Calculated properties

compound	space group	functional	volume [Å³ per atom]
cubic Cs2SbCl6	Fm-3m	r2SCAN+rVV10	30.3
SbAs2S3I3	P21	r2SCAN+D4	31.6
orthorhombic LuCsGeO4	Pnma	HSEsol	21.3
monoclinic ReFeMn2O8	P2	r2SCAN+U	10.5
KNa2Cu3As2	R-3m	GGA-PBE	21.4
trigonal URh2O6	P-31m	r2SCAN+U	11.7
Lu3AgAu2Al3	P-62m	r²SCAN	19.9
NaYTe2	R-3m	GGA-PBE	32.1